When a (11-20)-oriented rhombohedral GeTe surface (d_slab = 12.5 Å) is calculated with BLYP, the EA is 3.74 eV. Measurements on GeTe (R3m) find an electron affinity of 4.2 eV (2e+20 carriers per cm³, from Al-Al2O3-GeTe junction, tunnelling). When a (100)-oriented InAl2As2Sb surface (Imm2) (d_slab = 4.2 Å) is calculated with DFT-PBEsol, the EA is 3.84 eV. We ran DFT-r2SCAN on a (11-20)-oriented CoCu surface (R-3m) (d_slab = 7.5 Å) (remark: doubtful: it includes the strain energy of another functional's geometry) and found that its surface energy σ is 2.17 J m⁻². We ran DFT-PBEsol on the (11-20) surface of TlBiTe2 (R-3m) (4.5 Å film) and found that its calculated direct gap Eg,dir is 1.044 eV. We ran DFT-PBEsol on the (10-10) surface of α-quartz SiO2 (P3121) (5.7 Å film) and found that its E_vac − E_VBM is 8.62 eV. Experiment gives SiO2 (amorphous) an ionisation energy of 9.4 eV. When Pb2SnSe3 (P-3m1) is calculated with PET-MAD-S 1.6 (machine-learned potential), the volume is 28.9 Å³/atom. When Cd4STe2Se (Pmm2) is calculated with DFT (LDA), the compression modulus is 53 GPa. We ran DFT-r2SCAN on a Zr-for-Ti substitution (ZrTi) in Ti2WSi6 (C222) (1/8 substitution) and found that its electronic density of states near the Fermi level (within about 0.4 eV) is 0.275 states/eV per atom. When a 2D form of InTe (P6_3/mmc) (N = 2 layers) is calculated with PBE+D3, the EA is 4.14 eV. We ran DFT (LDA) on a neutral N interstitial (N_i) in MoN (P6_3/mmc) (supercell of 32 atoms) and found that its electronic density of states near the Fermi level (within about 0.4 eV) is 0.371 states/eV per atom. We ran DFT (LDA) on a neutral Se vacancy (VSe) (site 3 of 3) in Sb4SSe3Te2 (P1) (30-atom simulation cell, with respect to the elemental phases) (remark: doubtful: it includes the strain energy of another functional's geometry) and found that its defect formation enthalpy ΔHf is 1.79 eV. When NbMo2S6 (Cm) is calculated with GFN1-xTB (tight binding), the electronic density of states near the Fermi level (within about 0.4 eV) is 0.510 states/eV per atom.